crystal	symmetry	case	theory	d_min(C–P), q = +1 [Å]	off-center distance of the C dopant, charge state +1 [Å]	d_min(C–P), q = 0 [Å]	off-center distance of the C dopant, charge state 0 [Å]	d_min(C–P), q = -1 [Å]	off-center distance of the C dopant, charge state -1 [Å]
GaAl3P4	P-43m	C on Al's site, an ordered alloy	DFT-r2SCAN	1.98	0.02	1.88	0.46	1.83	0.82